Compound	Space group	System	Theory	Remark	Result
Y2Ni4CuP3	P-4m2	neutral vacant P site (5-fold site), periodic cell with 40 atoms	HISS	-	electronic density of states near the Fermi level (within about 0.4 eV) 0.284 states/eV per atom
Nb4Mo8Ir3Rh	Cm	-	r2SCAN+SOC	doubtful: it includes the strain energy of another functional's geometry	energy of mixing ΔE_mix (reference states: NbMo2Ir and NbMo2Rh, both in space group Ama2) -0.989 meV per atom
Co5Pd (10-10)	P-3m1	8.8 Å thick	DFT-PBEsol	-	workfunction 4.72 eV
Ca4Ag2ZnGa	R-3m	(11-20) surface, 5.1 Å film	hybrid DFT (HSE06)	-	calculated band-gap energy 0.00 eV